Simulation summary

gaseous H2CN⁻, singlet, anion of: methaniminyl radical; ωB97X-D3(BJ); Hirshfeld partial charge on the CH2 unit: -0.37 e; charge on the N atom from Hirshfeld population analysis (HPA): -0.63 e